First-principles data

DFT (r2SCAN) run on Ti3VCN (Imm2) (remark: without LO-TO splitting) finished: highest zone-center phonon = 707 cm-1
DFT (r2SCAN) run on tetragonal CdCo2P2 (I4/mmm, tetragonal) (remark: without LO-TO splitting) finished: highest zone-center phonon = 457 cm-1
DFT-PBEsol run on KInW2O8 (P-3m1) (remark: without LO-TO splitting) finished: highest zone-center phonon = 998 cm-1
MACE-MPA-0 (machine-learned potential) run on tetragonal Mn2FeAl (P4/mmm, tetragonal) (remark: doubtful: it relaxed to a cell whose proportions differ from the given one's by over 8%; without LO-TO splitting) finished: highest zone-center phonon = 323 cm-1
DFT-PBEsol run on CaLa2Ir (R3m), at 6 GPa (remark: without LO-TO splitting) finished: highest zone-center phonon = 165 cm-1
DFT (LDA) run on O1-NiO2 (P-3m1) (remark: doubtful: it relaxed to a cell whose proportions differ from the given one's by over 8%; without LO-TO splitting) finished: highest zone-center phonon = 663 cm-1
hybrid DFT (HSE06) run on cubic Hf3N4 (I-43d), +3% uniaxial strain along [110] (remark: without LO-TO splitting) finished: highest zone-center phonon = 706 cm-1
HISS run on L12 TiPd3 (Pm-3m, cubic), +0.75% biaxial strain in the (111) plane (remark: without LO-TO splitting) finished: highest zone-center phonon = 223 cm-1
MEAM (force field) run on Co4Ni (Immm) (remark: without LO-TO splitting) finished: highest zone-center phonon = 320 cm-1
PET-OMAD-S (machine-learned potential) run on tetragonal Cd4Cu4As3P (I4mm, tetragonal) (remark: without LO-TO splitting) finished: highest zone-center phonon = 284 cm-1
MACE-MPA-0+D3(BJ) (machine-learned potential) run on Hf2ZrSSe5 (Cm), +2% biaxial strain in the (001) plane (remark: without LO-TO splitting) finished: highest zone-center phonon = 276 cm-1
PET-OMat-S (machine-learned potential) run on tetragonal NbCu2Zn3 (P4/mmm, tetragonal) (remark: without LO-TO splitting) finished: highest zone-center phonon = 219 cm-1